{"formula": "Ni2Sr3BaO8", "sg": "Amm2, orthorhombic", "xc": "GGA-PBEsol", "average bond length from Sr to its 9 closest atoms [Å]": 2.628}
{"formula": "Ba3SrMg4Ag4", "sg": "Amm2", "xc": "r²SCAN", "average bond length from Sr to its 9 closest atoms [Å]": 3.578}
{"formula": "NiSrBaO4", "sg": "Cmcm, orthorhombic", "xc": "GGA-PBEsol", "average bond length from Sr to its 9 closest atoms [Å]": 2.652}